DFT results

crystal; case; theory; shortest Ru-Si distance [Å]; shortest Ru-Co distance [Å]; Bader charge of the Ru solute [e]; expansion normal to the boundary, relative to the clean one [Å]
Ru substituting for Si at the Σ9 (221)[1-10] symmetric tilt grain boundary of fluorite CoSi2; solute concentration per unit boundary area: 0.79 nm⁻²; DFT (r2SCAN); 2.36; 2.64; -0.47; -0.02